Simulation summary

Be1 Mg3 (P6$_3$/mmc)
functional: DFT (PBE)
remark: doubtful: the cell and its end members may not have kept one structure
mixing energy relative to Be and Mg in the P63/mmc structure: 244.5 meV per atom